| compound | space group | theory | result |
|---|---|---|---|
| Ca2MgN | R-3m | r2SCAN+rVV10 | plasma energy (minimum over polarisation directions) 0.87 eV; solar absorptance of a flat surface 38 %; plasmonic FOM (−Re ε/Im ε) at 1550 nm 5.80; spectral reflectance at 1550 nm 74 %; daylight transmittance at a film thickness of 10 nm 46 %; absolute reflectance anisotropy between polarizations at 1550 nm 66 points |
| In$_4$NaYb | P$\bar{6}$m2 | PBE | cell volume per atom 27.2 Å^3/atom |
| H$_2$Li$_2$Pt | Immm | r2SCAN | frequency of the highest optical mode at q = 0 neglecting LO–TO splitting 2113 cm⁻¹; wavenumber of the softest optical phonon 282 cm⁻¹; frequency ω for in-phase motion of hydrogen and its periodic copies 1205 cm⁻¹ |
| Au$_3$Rb | P$\bar{6}$2m | r2SCAN | optical transmission window width above the lowest-energy plasmon 0.00 eV; hyperbolic window width ΔE 2.13 eV; chroma C* 2; L* 75; a* 2; b* component in CIE L*a*b* color space 0.00 |
| N$_2$Pa | Fm$\bar{3}$m | r2SCAN | cell volume per atom 13.3 Å^3/atom |
| ThCr2Si2-type Ir$_2$Si$_2$Y | - | phonons alone in r2SCAN, at 300 K | electronic mean free path ℓ at T = 300 K 10.6 nm |
| Cs$_2$FNbO$_3$ | Cm | r2SCAN+rVV10 | enthalpy of formation -2.81 eV atom⁻¹ |
| BaCdCl4 | I41/a | r2SCAN+D3 | volumetric mass density 3.68 g/cm^3; ΔE vs. competing phases 27 meV/atom |